Simulation summary

* bismuth antimonide (R3m, no. 160): r²SCAN alloy formation energy referenced to the R-3m phases of bismuth and antimony -11.64 meV per atom
* Bi7 Sb1 (R3m, no. 160): GGA-PBEsol alloy formation energy referenced to the R-3m phases of bismuth and antimony 1.944 meV per atom